substrate-free ZrO2 film with a thickness of 3 cation layers, cut parallel to the (111) plane of the polar Pca21 crystal, c-axis polarization, 4 H2O added to each side of the slab, in-plane cell area 46 Å² / r2SCAN+rVV10 (remark: the same calculation in HSE06 missed its lab check; some molecules are loosely bound and turn easily; sensitive to the arrangement of H; the k-mesh can miss a band edge) / bulk-referenced IP on the positive side of the polarization 5.59 eV / bulk-referenced IP on the negative side of the polarization 6.09 eV
free-standing Hf0.5Zr0.5O2 slab (parent phase: monoclinic P21/c, orientation: (-111), cation layers: 5), Hf and Zr on alternating planes, each surface covered with 4 HF per 44 Å² cell / one-shot HSE06 on r2SCAN+rVV10 orbitals and geometries (remark: this method missed its lab check; sensitive to the arrangement of H; the k-mesh can miss a band edge) / ionisation energy from the bulk band edge (face with the higher vacuum level) 7.52 eV / ionization energy (IE) from the bulk VBM to the lower of the two faces' vacuum levels 7.41 eV
substrate-free HfO2 film with a thickness of 6 cation layers, cut parallel to the (010) plane of the polar Pca21 crystal, polar axis along c, each face with 1 extra O in peroxide form per 26 Å² surface cell / HSE06 on r2SCAN+rVV10 geometries (remark: not checked against measurements; the k-mesh can miss a band edge) / ionisation energy (mean of both faces) 8.19 eV / electron affinity χ (two-surface average) 2.51 eV / calculated VBM–CBM gap (counting any surface states) 5.68 eV